Computed values

MnH2Cl4 (space group C2/m, #12) was studied in r²SCAN+U+rVV10, where its magnitude of e²qQ/h at the H site equals 0.125 MHz and its highest nuclear quadrupole resonance frequency of hydrogen equals 0.095 MHz.

Within r2SCAN, La2ScP3 (space group P-3m1, #164) is found to have a magnitude of e²qQ/h at the Sc site of 1.06 MHz and a highest nuclear quadrupole resonance frequency of scandium of 0.228 MHz.

Within r²SCAN+U, NiSc2GeO6 (space group R3, #146) is found to have a magnitude of e²qQ/h at the Ge site of 3.39 MHz and a highest nuclear quadrupole resonance frequency of germanium of 0.565 MHz.

Within r2SCAN, RbTaSi3O9 (space group P-6c2) is found to have a magnitude of e²qQ/h at the Ta site of 552 MHz, a highest nuclear quadrupole resonance frequency of tantalum of 118 MHz, an electric field gradient V_zz at Si of 2.16 ×10²¹ V/m² and a Si quadrupolar asymmetry parameter η_Q of 0.17.

CaAu5Al2 (space group Immm, #71) was studied in r2SCAN, where its magnitude of e²qQ/h at the Al site equals 9.95 MHz and its highest nuclear quadrupole resonance frequency of aluminum equals 2.84 MHz.

Within r2SCAN, Hf3Zr3TaN8 (space group R-3m, #166) is found to have a magnitude of e²qQ/h at the Zr site of 5.87 MHz, a highest nuclear quadrupole resonance frequency of zirconium of 1.57 MHz, an electric field gradient V_zz at Ta of 2.50 ×10²¹ V/m², a Ta quadrupolar asymmetry parameter η_Q of 0.00, a magnitude of e²qQ/h at the Ta site of 192 MHz and a highest nuclear quadrupole resonance frequency of tantalum of 41.1 MHz.

Within r2SCAN, MgPdZn3 (space group P21/m, #11) is found to have a magnitude of e²qQ/h at the Pd site of 32.9 MHz and a highest nuclear quadrupole resonance frequency of palladium of 9.22 MHz.

La2PtCuAs2O2 (space group P-4m2) was studied in r2SCAN, where its magnitude of e²qQ/h at the Cu site equals 6.89 MHz, its highest nuclear quadrupole resonance frequency of copper equals 3.44 MHz, its electric field gradient V_zz at As equals -6.76 ×10²¹ V/m², its As quadrupolar asymmetry parameter η_Q equals 0.62, its magnitude of e²qQ/h at the As site equals 50.9 MHz and its highest nuclear quadrupole resonance frequency of arsenic equals 27.0 MHz.

Within r2SCAN, GaZr4N2S (space group P-6m2, #187) is found to have a magnitude of e²qQ/h at the N site of 0.036 MHz, a highest nuclear quadrupole resonance frequency of nitrogen of 0.027 MHz, an electric field gradient V_zz at S of 4.06 ×10²¹ V/m², a S quadrupolar asymmetry parameter η_Q of 0.00, a magnitude of e²qQ/h at the S site of 6.82 MHz and a highest nuclear quadrupole resonance frequency of sulfur of 3.41 MHz.

Within r2SCAN, Cu2BeSiS4 (space group I-42m, #121) is found to have a magnitude of e²qQ/h at the Be site of 0.189 MHz, a highest nuclear quadrupole resonance frequency of beryllium of 0.094 MHz, an electric field gradient V_zz at Si of 0.93 ×10²¹ V/m², a Si quadrupolar asymmetry parameter η_Q of 0.00, an electric field gradient V_zz at S of 10.8 ×10²¹ V/m² and a S quadrupolar asymmetry parameter η_Q of 0.54.

FeSnSbO6 (space group P-31c, #163) was studied in r²SCAN+U, where its magnitude of e²qQ/h at the Sb site equals 61.9 MHz, its highest nuclear quadrupole resonance frequency of antimony equals 18.6 MHz, its electric field gradient V_zz at O equals -10.8 ×10²¹ V/m², its O quadrupolar asymmetry parameter η_Q equals 0.34, its magnitude of e²qQ/h at the O site equals 6.71 MHz and its highest nuclear quadrupole resonance frequency of oxygen equals 1.97 MHz.

Within r2SCAN, leucophanite (NaCaBeSi2O6F) is found to have a magnitude of e²qQ/h at the Ca site of 2.98 MHz, a highest nuclear quadrupole resonance frequency of calcium of 0.591 MHz, an electric field gradient V_zz at Be of 0.163 ×10²¹ V/m², a Be quadrupolar asymmetry parameter η_Q of 0.54, a magnitude of e²qQ/h at the Be site of 0.209 MHz and a highest nuclear quadrupole resonance frequency of beryllium of 0.109 MHz.

Within r2SCAN, Ca2RuAl3 (space group P63/mmc) is found to have a magnitude of e²qQ/h at the Ru site of 58.5 MHz, a highest nuclear quadrupole resonance frequency of ruthenium of 17.5 MHz, an electric field gradient V_zz at Al of -2.78 ×10²¹ V/m², an Al quadrupolar asymmetry parameter η_Q of 0.48, a magnitude of e²qQ/h at the Al site of 9.86 MHz and a highest nuclear quadrupole resonance frequency of aluminum of 2.84 MHz.

PtCuAl4 (space group P4/mmm, #123) was studied in r2SCAN, where its magnitude of e²qQ/h at the Al site equals 1.57 MHz and its highest nuclear quadrupole resonance frequency of aluminum equals 0.439 MHz.

Sc2HfRh5B2 (space group P4/mbm, #127) was studied in r2SCAN, where its magnitude of e²qQ/h at the Hf site equals 88.0 MHz, its highest nuclear quadrupole resonance frequency of hafnium equals 18.9 MHz, its electric field gradient V_zz at B equals -0.32 ×10²¹ V/m², its B quadrupolar asymmetry parameter η_Q equals 0.33, its magnitude of e²qQ/h at the B site equals 0.317 MHz and its highest nuclear quadrupole resonance frequency of boron equals 0.161 MHz.

Within r²SCAN+rVV10, NaBiCl4 (space group C2/c, #15) is found to have a magnitude of e²qQ/h at the Bi site of 82.1 MHz and a highest nuclear quadrupole resonance frequency of bismuth of 13.2 MHz.

Within r2SCAN, La2Ru2Cu (space group C2/c) is found to have a magnitude of e²qQ/h at the Ru site of 69.8 MHz, a highest nuclear quadrupole resonance frequency of ruthenium of 20.2 MHz, an electric field gradient V_zz at Cu of -4.70 ×10²¹ V/m², a Cu quadrupolar asymmetry parameter η_Q of 0.64, a magnitude of e²qQ/h at the Cu site of 25.0 MHz and a highest nuclear quadrupole resonance frequency of copper of 13.3 MHz.

Within r2SCAN, CaMg2ZnF8 (space group Cmmm, #65) is found to have a magnitude of e²qQ/h at the Mg site of 5.65 MHz, a highest nuclear quadrupole resonance frequency of magnesium of 1.65 MHz, an electric field gradient V_zz at Zn of 1.37 ×10²¹ V/m², a Zn quadrupolar asymmetry parameter η_Q of 0.38, a magnitude of e²qQ/h at the Zn site of 4.05 MHz and a highest nuclear quadrupole resonance frequency of zinc of 1.18 MHz.

Within r2SCAN, CaLa2S4 (space group I-42d, #122) is found to have a magnitude of e²qQ/h at the La site of 38.1 MHz, a highest nuclear quadrupole resonance frequency of lanthanum of 8.14 MHz, an electric field gradient V_zz at S of -1.73 ×10²¹ V/m², a S quadrupolar asymmetry parameter η_Q of 0.58, a magnitude of e²qQ/h at the S site of 2.90 MHz and a highest nuclear quadrupole resonance frequency of sulfur of 1.53 MHz.

Within r2SCAN, Rb2Zn2Si8O19 (space group C2, #5) is found to have a magnitude of e²qQ/h at the Zn site of 15.9 MHz and a highest nuclear quadrupole resonance frequency of zinc of 4.53 MHz.

Within r²SCAN+rVV10, Ba3NpS6 (space group R-3c, #167) is found to have a magnitude of e²qQ/h at the S site of 2.85 MHz and a highest nuclear quadrupole resonance frequency of sulfur of 1.64 MHz.

RbEuGeS4 (space group P21, #4) was studied in r²SCAN+rVV10, where its magnitude of e²qQ/h at the Ge site equals 12.0 MHz and its highest nuclear quadrupole resonance frequency of germanium equals 1.93 MHz.

Within r2SCAN, CaMgAg4Zn2 (space group R-3m, #166) is found to have a magnitude of e²qQ/h at the Mg site of 0.491 MHz, a highest nuclear quadrupole resonance frequency of magnesium of 0.147 MHz, an electric field gradient V_zz at Zn of 3.03 ×10²¹ V/m², a Zn quadrupolar asymmetry parameter η_Q of 0.00, a magnitude of e²qQ/h at the Zn site of 8.94 MHz and a highest nuclear quadrupole resonance frequency of zinc of 2.68 MHz.

Li2ThSnCl8 (space group P-1, #2) was studied in r²SCAN+rVV10, where its magnitude of e²qQ/h at the Th site equals 1915 MHz, its highest nuclear quadrupole resonance frequency of thorium equals 572 MHz, its electric field gradient V_zz at Sn equals -9.37 ×10²¹ V/m² and its Sn quadrupolar asymmetry parameter η_Q equals 0.74.

Within r²SCAN+rVV10, Ba3CeScS6 (space group R-3c) is found to have a magnitude of e²qQ/h at the Sc site of 5.09 MHz, a highest nuclear quadrupole resonance frequency of scandium of 1.09 MHz, an electric field gradient V_zz at S of -0.82 ×10²¹ V/m², a S quadrupolar asymmetry parameter η_Q of 0.64, a magnitude of e²qQ/h at the S site of 1.37 MHz and a highest nuclear quadrupole resonance frequency of sulfur of 0.732 MHz.

LaPdAlN (space group P4/nmm, #129) was studied in r2SCAN, where its magnitude of e²qQ/h at the Al site equals 13.9 MHz, its highest nuclear quadrupole resonance frequency of aluminum equals 4.16 MHz, its electric field gradient V_zz at N equals -2.27 ×10²¹ V/m², its N quadrupolar asymmetry parameter η_Q equals 0.00, its magnitude of e²qQ/h at the N site equals 1.12 MHz and its highest nuclear quadrupole resonance frequency of nitrogen equals 0.843 MHz.

Within r²SCAN+U, Ce3(BO3)2Cl3 (space group P63/m, #176) is found to have a magnitude of e²qQ/h at the O site of 2.95 MHz, a highest nuclear quadrupole resonance frequency of oxygen of 0.784 MHz, an electric field gradient V_zz at Cl of -5.49 ×10²¹ V/m², a Cl quadrupolar asymmetry parameter η_Q of 0.30, a magnitude of e²qQ/h at the Cl site of 10.9 MHz and a highest nuclear quadrupole resonance frequency of chlorine of 5.50 MHz.

Within r2SCAN, Ca2Mn2P2N (space group C2/m, #12) is found to have a magnitude of e²qQ/h at the Mn site of 38.3 MHz, a highest nuclear quadrupole resonance frequency of manganese of 10.6 MHz, an electric field gradient V_zz at P of -1.76 ×10²¹ V/m², a P quadrupolar asymmetry parameter η_Q of 0.47, an electric field gradient V_zz at N of -1.27 ×10²¹ V/m² and a N quadrupolar asymmetry parameter η_Q of 0.45.

Ca2InBi3 (space group C2/c, #15) was studied in r²SCAN+rVV10, where its magnitude of e²qQ/h at the In site equals 150 MHz and its highest nuclear quadrupole resonance frequency of indium equals 24.5 MHz.

KBi3O4Br2 (space group Amm2, #38) was studied in r2SCAN, where its magnitude of e²qQ/h at the O site equals 4.70 MHz and its highest nuclear quadrupole resonance frequency of oxygen equals 1.40 MHz.

Sc6HfAl (space group P4/mmm, #123) was studied in r2SCAN, where its magnitude of e²qQ/h at the Al site equals 3.81 MHz and its highest nuclear quadrupole resonance frequency of aluminum equals 1.14 MHz.

MgNiF4 (space group Cmmm, #65) was studied in r²SCAN+U, where its magnitude of e²qQ/h at the Ni site equals 4.24 MHz and its highest nuclear quadrupole resonance frequency of nickel equals 2.14 MHz.